Calculated properties

Crystal	Symmetry	Case	Functional	Remark	Result
bare Ru(0001) surface	-	C atom (in CH3; bonded to 3 H, and to 3 Ru of the surface) of the adsorbed product of the step OMe* → O* + CH3* (earlier: OMe is adsorbed alone), surface concentration Γ = 0.99 nm⁻²	r2SCAN+rVV10	the product may have lower forms	min. C-H bond distance 1.11 Å; longest C-H bond distance 1.12 Å; min. C-Ru bond length (to surface) 2.28 Å; longest C–Ru(surf) bond length 2.29 Å; height h above the top non-H atom of the adsorbate-free slab 1.7 Å
low-density amorphous InGaZnO4 (5.53 g/cm³)	-	Zn atom (neighbours O at 1.97, 1.99 and 2.02 Å; H at 1.63 Å; nearest metal Zn at 2.77 Å; 1.63 Å from the defect) at interstitial H (charge -1; as H on metal; nearest metals Zn at 1.6 Å, Zn at 1.7 Å, In at 2.3 Å, Ga at 3.3 Å and Zn at 3.5 Å)	r2SCAN	such values missed their lab check; a learned potential made the glass; usually not the lowest form at this charge; the sign means little, as η is near 1	⁶⁷Zn quadrupolar coupling constant C_Q 11.1 MHz; asymmetry parameter of the nuclear quadrupole interaction 0.98
SiO2 on Si(001) (model 3)	-	regular Si-Si bond with added 2 F (charge 0; 0.6 Å into the Si from the interface; nearest its centre are Si at 1.3 Å, O at 1.6 Å and O at 1.6 Å) in a stack	PBEsol on HSE06 geometries	atoms' shifts narrowly missed their lab check; one small model of the interface; atoms move off their sites	change in initial-state Si 2p binding energy caused by the defect at one atom 3.1 Å from its centre 0.27 eV; change in initial-state Si 2p binding energy caused by the defect at one atom 3.2 Å from its centre 0.04 eV; change in initial-state Si 2p binding energy caused by the defect at one atom 3.5 Å from its centre 0.52 eV; change in initial-state Si 2p binding energy caused by the defect at one atom 3.6 Å from its centre 0.21 eV; change in initial-state Si 2p binding energy caused by the defect at one atom 4.0 Å from its centre -0.01 eV; initial-state O 1s BE shift due to the defect for the atom with the lower of 2 distinct values 4.1 Å from its center -0.13 eV
bare W(110) surface	-	Cl atom (in Cl3Mo; bonded to Mo, and to 3 W of the surface) of the adsorbed product of the step MoCl4* → MoCl3* + Cl* (earlier: MoCl5 dissociates at its bond to Cl), surface concentration Γ = 0.88 nm⁻²	RPBE ΔSCF on r2SCAN+rVV10 geometries	its lab check passed, but had no case like this; the product may have lower forms	Cl 2p3/2 core-level binding energy relative to EF (calibrated against one experimental peak) 199.89 eV
Σ3 (111)[1-10] symmetric tilt grain boundary in bcc Fe	-	-	RPBE	the same calculation in r2SCAN missed its lab check; a lower structure may exist	grain boundary energy 1.554 J m⁻²
amorphous InZnO_x (In/Zn = 1/2)	-	In atom (neighbours O at 2.07, 2.14, 2.17 and 2.33 Å; nearest metal Zn at 3.01 Å; 2.53 Å from the defect) at an O vacancy (charge +1; the missing O was bonded to 1 In and 3 Zn; nearest metals Zn at 1.9 Å, Zn at 2.5 Å, In at 2.5 Å, Zn at 2.7 Å and Zn at 3.0 Å)	r2SCAN	a learned potential made the glass; this form is never the stable one in HSE06	Ns↑ − Ns↓ in the atom's PAW sphere 0.058 electrons; np↑ − np↓ within the atomic PAW sphere 0.049 electrons; d-orbital spin population in the atom's PAW sphere 0.006 electrons
removal of one iodine atom from an isolated AlHI2 molecule to leave AlHI	-	-	B2GP-PLYP-D3(BJ)//ωB97X-D3(BJ)	not checked against measurements	bond dissociation energy at 0 K 3.46 eV
amorphous InGaO_x (In/Ga = 1/1)	-	O atom (bonded to 2 In and 2 Ga; 2.74 Å from the defect) at interstitial H (charge -1; as H on metal; nearest metals In at 1.9 Å, In at 2.3 Å, In at 2.7 Å, In at 3.2 Å and Ga at 3.4 Å)	HSE06 on r2SCAN geometries	such values missed their lab check; a learned potential made the glass; usually not the lowest form at this charge	oxygen-17 quadrupolar coupling C_Q -2.33 MHz
clean TiN(100) surface	-	Cl atom (bonded to Ti of the surface) of the adsorbed product of the step HfCl4 → HfCl3* + Cl*, surface concentration Γ = 0.86 nm⁻²	r2SCAN+rVV10	the program warned about the relaxation's electronic state; the product may have lower forms	Cl–Ti(surf) bond length 2.35 Å; height h above the top non-H atom of the adsorbate-free slab 2.4 Å
alpha-quartz silica	No. 154	interstitial hydrogen atom (H(i)), charge 0, spin 1/2, about C2 symmetry, nucleus: Si with 4 O at 1.61 to 1.62 Å, 2.47 Å from the atom with the most spin, mean of 2 alike	PBEsol on HSE06 geometries	this charge is never the stable one	net unpaired spin inside the atomic Voronoi polyhedron 0.001 electrons
gas-phase reaction e + FeCl2(CO) → CO⁺ + FeCl2 + 2e	-	-	ωB97M-V//ωB97X-D3(BJ)	not checked against measurements	0 K thermochemical threshold energy 14.69 eV
gas-phase reaction Al(acac)3 + HF → AlF(acac)2 + Hacac	-	acac: acetylacetonato	PBE0-D3(BJ)	-	transition-state imaginary wavenumber (magnitude) 228 cm^-1; r‡(F···H), breaking 1.058 Å; r‡(Al···O), breaking 2.328 Å; forming O-H bond length in the transition state 1.293 Å; forming Al-F bond length in the transition state 1.947 Å
Al6Re	Cmcm	randomly placed Al vacancies, 6.1 per 100 lattice sites, or 7% of the Al sites	LDA on PBEsol geometries	the perfect host distorts too; many defects may have changed form on relaxing; not fully relaxed	Fermi-level DOS per atom 0.36 states/(eV atom)
substitutional Cl at the Al site 4.2 Å below the Al/Ru-terminated RuAl(110) surface	-	-	rev-vdW-DF2	this method missed its lab check on pure metals	substitution energy ΔE_sub (Cl source: HCl gas minus 0.5 H2, Al sink: solid Al) 4.71 eV
Mo(NH2)Br3 on Mo/N-terminated β-Mo2N(001)	-	-	rev-vdW-DF2	this method missed its lab check	formation energy w.r.t. Mo(s) + HBr(g) + NH3(g) + H2(g) -6.23 eV
Al substituting for Ta in amorphous Ru50Ta50	-	averaged over sites	PBEsol on r2SCAN geometries	not checked against measurements; a learned potential made the glass; only 1 site gave a value; sites were chosen for an easy hop of the host's atom	dopant–vacancy pair binding energy, adjacent Ta vacancy, positive if attractive 0.02 eV
SnBrI⁻ + Br dissociation channel of electron attachment to an isolated SnBr2I molecule	-	-	ωB97M-V//ωB97X-D3(BJ)	not checked against measurements	0 K thermochemical threshold energy -0.37 eV
non-crystalline silicon oxycarbide containing 9 atom % C but no H (simulation cell Si42C10O64)	-	one He atom, at one cell's lowest site, centred 2.97 Å from the nearest atom of the undisturbed glass, closest contacts He to O 2.98 Å and He to O 3.07 Å, at rest	r2SCAN+rVV10	the glass is a bond-switching model	He Bader charge -0.01 e; max. glass-atom displacement 0.01 Å; glass-network distortion energy ΔE_dist 0.00 eV
the gas-phase ion-pair formation e⁻ + ZrF2Cl → ZrFCl⁺ + F⁻ + e⁻	-	-	PBE0-D3(BJ)//ωB97X-D3(BJ)	not checked against measurements	0 K thermochemical threshold energy 10.74 eV
gaseous SbMe2(NHMe)	-	name: dimethyl(methylamido)antimony	PBE0-D3(BJ)//ωB97X-D3(BJ)	not checked against measurements; the ion is at best metastable	EA_adiab -0.64 eV; negative-ion vertical detachment energy 0.57 eV
Mo(110)-(2×1) with 0.5 ML of O in threefold hollow sites	-	Cl atom (in BCl2; bonded to B) of reacted BCl3 (split into BCl2 (on Mo and O) and Cl (on Mo)), surface concentration Γ = 0.89 nm⁻²	r2SCAN+rVV10	other products may be lower	bond distance R(Cl–B) 1.73 Å; height h above the top non-H atom of the adsorbate-free slab 3.2 Å
NH* + O* → OH* + N* on the silicon-terminated (112) surface of tetragonal WSi2	-	-	harmonic transition-state theory on optB88-vdW//rev-vdW-DF2	the same calculation in rev-vdW-DF2 missed its lab check on barriers; the surface itself rearranges	log10(kf/s⁻¹) at 200 °C, per site at unit coverages 6.5; log10(kf/s⁻¹) at 300 °C, per site at unit coverages 7.7; log10(kf/s⁻¹) at 400 °C, per site at unit coverages 8.5
an O vacancy near the interface of amorphous Al2O3 on amorphous SiO2	-	0.5 Å into the amorphous Al2O3 from interface 2, at a site bonded to 3 Al	HISS	one site in one model; includes a wider rearrangement of the stack; not converged with the cell's size; a lower structure may be missing; the same calculation in HSE06 missed its lab check	effective correlation energy U_eff at charge state +1 -0.92 eV
L12 NbZn3	-	r2SCAN-relaxed structure	r2SCAN+SOC + Boltzmann transport with a constant relaxation time	the same calculation in r2SCAN missed its lab check on Hall coefficients for a constant mean free path; the mean Hall coefficient's sign depends on the scattering that is assumed	low-field ordinary Hall constant at 295 K (positive if hole-like) -2.35 ×10⁻¹⁰ m³/C
In2O3 (amorphous)	-	O atom (bonded to 4 In; 3.14 Å from the defect) at an O vacancy holding one H (charge +1; as H on metal; the missing O was bonded to 3 In; nearest metals In at 2.0 Å, In at 2.2 Å, In at 2.5 Å, In at 3.2 Å and In at 3.7 Å)	HSE06 on r2SCAN geometries	such values missed their lab check; a learned potential made the glass	oxygen-17 quadrupolar coupling C_Q -2.27 MHz
amorphous In-Ga-Zn oxide (In:Ga:Zn = 1:1:2)	-	H atom (neighbours Ga at 1.66 Å (which has 3 O), Zn at 1.83 Å (3 O), In at 2.20 Å (5 O); nearest O at 2.65 and 2.66 Å) at an O vacancy holding one H (charge 0; as H on metal; the missing O was bonded to 1 In, 1 Ga and 2 Zn; nearest metals Zn at 1.9 Å, Ga at 2.0 Å, In at 2.1 Å, Zn at 2.3 Å and Zn at 3.4 Å)	LAK on r2SCAN geometries	a learned potential made the glass; it may ionize in a larger cell; this form is never the stable one in HSE06	Ns↑ − Ns↓ in the atom's PAW sphere 0.002 electrons
amorphous In-Ga-Zn-O (In:Ga:Zn = 1:3:6)	-	Zn atom (bonded to 4 O; 3.74 Å from the defect) at an O vacancy holding one H (charge -1; as H on metal; the missing O was bonded to 2 Ga and 2 Zn; nearest metals Ga at 1.8 Å, Ga at 2.2 Å, Zn at 2.4 Å, Zn at 2.6 Å and Zn at 2.9 Å)	HSE06 on r2SCAN geometries	such values missed their lab check; a learned potential made the glass; metals trap two of the electrons, and in HSE06 such forms are almost never as stable as charge +1	⁶⁷Zn quadrupolar coupling constant C_Q -27.0 MHz
diamond cubic silicon	No. 227	vacancy-hydrogen pair (V(Si)–H(i)), charge 0, Cs symmetry, atom: the defect's H, with 1 Si as neighbours	r2SCAN	-	on-site IFC along the stiffest principal axis (rest of the lattice fixed) 16.7 eV/Å²; second-largest eigenvalue of the single-atom Hessian (all other atoms frozen) 1.26 eV/Å²; on-site force constant along the softest direction (all other atoms fixed) 1.14 eV/Å²; harmonic ZPE(H) − ZPE(D) 58 meV
NH3* → NH2* + H* on the Si-terminated NiSi2(111) surface	-	-	RPBE//rev-vdW-DF2	not checked against measurements	ΔE of reaction with adsorbates at infinite separation -0.27 eV
F on O's site in amorphous In-Ga oxide (In:Ga = 1:5)	-	at an O site originally bonded to Ga at 1.82 Å, Ga at 1.85 Å, In at 2.13 Å	DD-PBE0	a learned potential made the glass; not checked against measurements; one site in one model; includes a lasting rearrangement of the glass	transition level (1+/1-) below Ec 0.06 eV
splitting of CHCHCHCCO* into co-products CHCHCH* and CCO* on the (111) face of copper	-	-	r2SCAN+rVV10//rev-vdW-DF2	the same calculation in rev-vdW-DF2 missed its lab check	barrier height from the adsorbed reactant to the transition state 0.78 eV
[Ru(NH3)4(H2O)2]2+ = [Ru(NH3)4(OH)(H2O)]+ + H+ (aqueous)	-	-	r2SCAN-D4/SMD//B3LYP-D4 with no outer waters and a literature proton hydration energy	the same calculation in ωB97M-V/SMD missed its lab check; the method's mean absolute error on like measurements is 4.0 log units	acid dissociation constant (pKa) at 25 °C 13.7